Calculated properties

Compound; Symmetry; Case; Functional; Calculated part of the gap that surface states fill [eV]; Calculated reach of filled surface states into the gap [eV]; Calculated reach of empty surface states into the gap [eV]
tetragonal ordered Mg0.8Cd0.2O; I4/m; face: (0 0 1), atoms: as cut; a search for surface states (r²SCAN); 0.61; 0.00; 0.61
orthorhombic ordered Ga0.5Al0.5As; Pmc21; face: (0 1 0); a search for surface states (r²SCAN); 0.08; 0.00; 0.08
orthorhombic InAl2As3; Cmc21; face: (1 0 0); a search for surface states (r²SCAN); 0.11; 0.00; 0.11
magnesia (MgO); -; -; a search for surface states (r²SCAN); 1.35; 0.00; 1.35
monoclinic BaMg3Ga2Ge2O10Cl2; C2; -; a search for surface states (r²SCAN); 0.24; 0.24; 0.00
orthorhombic BeSi4O9; Ccc2; -; a search for surface states (r²SCAN); 0.50; 0.37; 0.13
orthorhombic Ag2MgSn2Cl8; Pnn2; -; a search for surface states (r²SCAN+rVV10); 0.00; 0.00; 0.00
orthorhombic ordered In3AsSe2.5S0.5; Pmm2; -; a search for surface states (r²SCAN+rVV10); 0.00; 0.00; 0.00